DFT results

## 2H-MoS2, point defect P_S
DD-RSH-CAM results
remark: may be too deep; this method missed its lab check
(0/-) level relative to the valence band maximum: 0.17 eV
(0/-) level's depth below the conduction band minimum: 1.30 eV

## Na atom adsorbed on the surface of a freestanding 1T-HfS2 monolayer
hybrid DFT (HSE06) results
remark: a shallow level, mostly set by the cell's size; depends on the cell's size; such values missed their lab check
(+/0) level relative to the valence band maximum: 1.92 eV
(+/0) level's depth below the conduction band minimum: 0.26 eV
vacuum-aligned ε(+1/0): -5.13 eV